First-principles data

According to DFT (r2SCAN), CLiTi₂ (P6₃/mmc) has a volume of 15 Å³/atom.